First-principles data

crystal  case  method  remark  lowest unoccupied level of the slab (after the step, with any gaseous product gone, relative to vacuum) [eV]
4H-SiC(0001̄) with hydrogen surface termination  reaction SiH3(g) + H* → SiH4(g) (abstraction by a radical) at a surface C atom, 0.98 nm² supercell  HSE06-D3(BJ)//r2SCAN+rVV10  its k-points omit Γ, so the gap may be too wide  -2.70